First-principles data

1. trigonal HgZn<sub>7</sub>S<sub>6</sub>Te<sub>2</sub> in P3m1: r2SCAN harmonic mean of the directional hole effective masses 0.304 mₑ
2. SnPb3Cl8 in Cm: TM harmonic mean of the directional hole effective masses 2.668 mₑ